First-principles data

low-density non-crystalline InGaZnO4 (mass density 5.53 g/cm³), O atom (bonded to 1 In, 1 Ga and 2 Zn at 1.86 to 2.20 Å), pristine, quenched model 2 by LAK on r2SCAN geometries (remark: such values missed their lab check; a learned potential made the glass) → ¹⁷O quadrupole coupling C_Q (eQV_zz/h) 3.60 MHz
amorphous In-Ga oxide (In:Ga = 1:1), O atom (bonded to 2 In and 1 Ga at 1.84 to 2.14 Å) (the lower in coupling of 2 such), defect-free, quenched sample 2 by r2SCAN with semicore states (remark: such values missed their lab check; a learned potential made the glass; the sign means little, as η is near 1) → ¹⁷O quadrupole coupling C_Q (eQV_zz/h) -4.59 MHz
amorphous oxide with a metal composition of In:Ga:Zn = 1:1:2, O atom (bonded to 2 In and 2 Zn at 1.94 to 2.13 Å), pristine, quenched model 6 by r²SCAN (remark: such values missed their lab check; a learned potential made the glass) → ¹⁷O quadrupole coupling C_Q (eQV_zz/h) 2.09 MHz, electric field gradient asymmetry parameter 0.48
amorphous Ga2O3, O atom (bonded to 3 Ga; 3.96 Å from the defect) at an O vacancy holding two H (charge +2; as one H on metal and a hydroxyl; the missing O was bonded to 4 Ga; nearest metals Ga at 1.8 Å, Ga at 2.1 Å, Ga at 2.2 Å, Ga at 2.4 Å and Ga at 3.3 Å) by r²SCAN (remark: such values missed their lab check; a learned potential made the glass) → ¹⁷O quadrupole coupling C_Q (eQV_zz/h) 5.13 MHz, electric field gradient asymmetry parameter 0.29